First-principles data

Q: What does DFT-r2SCAN give for VN (Fm-3m, cubic) (under uniaxial tension along [100], all other stress components relaxed) (remark: in r2SCAN the structure is unstable, or nearly so, even before it's strained; run without spin, though a magnetic state lies lower at the highest stress)?
A: The ε_trans along [010] at ε_axial = +15% is -2.5 %, the ε_trans along [010] at ε_axial = +17.5% is -2.8 % and the ε_trans along [010] at ε_axial = +20% is -3.1 %.

Q: What does rev-vdW-DF2 on r2SCAN+rVV10 geometries give for one Ar atom on free-standing graphene with a divacancy whose 4 rim atoms each carry one H (remark: r2SCAN+rVV10 missed its lab check on the few such cases measured)?
A: The adsorption energy at the physisorption minimum (negative for binding) is -0.120 eV.

Task: estimate the vdW-DF2 result for OH on the bare gold (111) surface (intact molecule, surface coverage 0.86 nm^-2) (remark: the real surface's reconstruction is left out).
Answer: shortest bond from adsorbate O to surface Au 2.37 Å

Q: What does B3LYP-D4/C-PCM give for the aqueous cleavage of the Si-O bond of Si(CH2OH)(OH)2-OSiH3 (a cluster model of a low-k film or a silane's monolayer) by HF2⁻ (3 further explicit waters, etchant at 1 mol/L, associative path) (remark: this method missed its lab check)?
A: The Gibbs free energy at 25 °C of the upper point relative to the lower point (points taken from the ωB97M-V barrier) is 54.7 kJ mol⁻¹.

Task: estimate the LAK on r2SCAN geometries result for an O atom (bonded to 1 In, 1 Ga and 1 Zn; 2.28 Å from the defect) at an O vacancy with one H 3.9 Å away (charge -1; as H on metal; the missing O was bonded to 2 Ga and 1 Zn; the metals nearest to the vacant site are Ga at 1.3 Å, Ga at 2.1 Å, In at 2.1 Å, Ga at 3.3 Å and Ga at 3.4 Å) in amorphous oxide with a metal composition of In:Ga:Zn = 1:2:1 (remark: such values missed their lab check; a learned potential made the glass; metals trap two of the electrons, and in HSE06 such forms are almost never as stable as charge +1).
Answer: ¹⁷O C_Q 5.99 MHz

Q: What does DFT-r2SCAN give for an O atom (bonded to 1 Ga and 3 Zn at 1.84 to 2.09 Å) (the lower in coupling of 2 such) in amorphous Ga-Zn mixed oxide with a molar Ga-to-Zn ratio of 1:2 (quenched structure 3, no defects) (remark: such values missed their lab check; a learned potential made the glass; the sign means little, as η is near 1)?
A: The ¹⁷O C_Q is 2.14 MHz and the η_Q is 0.91.

Task: estimate the RPBE//rev-vdW-DF2 result for the reaction Al(CH3)2Cl* → Al(CH3)Cl* + CH3* on Al-terminated θ-CuAl2(001) precovered with 2.2 Me-amd per nm² (1.83 nm² cell, Me-amd: N,N'-dimethylacetamidinate) (remark: the layer has a lower arrangement that the search missed; the barrier may be too high, as the path starts above the reactants' lowest state; counts from the reactant's rearranged layer; the top may be too high, as its layer is in a higher form than the reactant's).
Answer: transition-state energy referenced to the vapour-phase reactant 1.31 eV

Task: estimate the DFT-r2SCAN result for the recoil ejection of N from the surface of initially clean Cu(111) with 9.1 N atoms added per nm² (nitrogen at the very top of the slab, attached through 3 N–Cu bonds, recoiling perpendicularly outward, 0 K, 0.66 nm² cell) (remark: this method missed its lab check on differences between elements' cohesive energies).
Answer: ΔE for removal of neutral N to infinity (all atoms frozen) 5.43 eV